Calculated properties

the reaction MoH2(EtCp)2* + H* → MoH2(EtCp)* + EtCpH* on Mo(110) precovered with 9.1 H per nm² (1.75 nm² cell, EtCpH: 1-ethylcyclopentadiene) was studied in harmonic transition-state theory on RPBE//rev-vdW-DF2 (remark: an adsorbate's ring lies on the surface, and has nearly left its metal; the barrier may be too low, as DFT didn't follow the whole path; DFT didn't follow the whole path; may be too fast, as any rise to the separated fragments isn't counted), where its lg(k_f/s⁻¹) at 200 °C, site-normalised, unit coverages equals -19.3, its lg(k_f/s⁻¹) at 300 °C, site-normalised, unit coverages equals -13.8 and its lg(k_f/s⁻¹) at 400 °C, site-normalised, unit coverages equals -9.9.

Within harmonic transition-state theory on r2SCAN+rVV10//rev-vdW-DF2, CHCC(O)CHCHCC* dissociation to CHCCCHCHCC* + O* at the (100) surface of rhodium (remark: the same calculation in rev-vdW-DF2 missed its lab check on barriers) is found to have a 200 °C forward rate constant, log10(k/s⁻¹) of -0.2, a 300 °C forward rate constant, log10(k/s⁻¹) of 2.1, a 400 °C forward rate constant, log10(k/s⁻¹) of 3.7 and a log10(k_rev/s⁻¹) at 300 °C, per site at unit coverages of -2.0.